{"compound": "chalcopyrite silver gallium disulfide", "space_group": "I-42d, no. 122", "method": "DFT-r2SCAN", "formation energy from the elements [eV per atom]": -0.6, "experimental value": "formation enthalpy -302.8 kJ/mol (298 K, EMF)"}